| formula | functional | remark | interface dipole [eV] |
|---|---|---|---|
| vertical ZrSSe/palladium diselenide heterostructure of monolayers | r2SCAN+rVV10 | - | 0.078 |
| I41/amd Sn(110) on Pnma LaYO3(001) | r2SCAN+rVV10 | - | 1.28 |
| vertical PtTeS/platinum ditelluride heterostructure of monolayers | r2SCAN+rVV10 | unreliable, as it has next to no gap | 0.865 |
| cubic SiGe(110)/tetragonal zinc silicon arsenide (110) junction | r2SCAN+rVV10 | - | 0.19 |